We ran DFT-r2SCAN on the (1-11) surface of Mg8Hg3PdS12 [P1] (remark: perhaps lowered by a distortion) and found that its γ_surf is 0.63 J/m^2.

We ran r²SCAN+U on Y24Cu7VO48 [P1] and found that its ρ is 5.46 g/cm³ and its energy relative to the most stable decomposition products is 71 meV per atom.

When Hf3Os [Immm] is calculated with DFT-r2SCAN, the ΔH_f is -0.37 eV per atom.

We ran DFT (LDA) on W5MnB18 [P3m1] and found that its net magnetic moment μ is 0.00 μB/atom.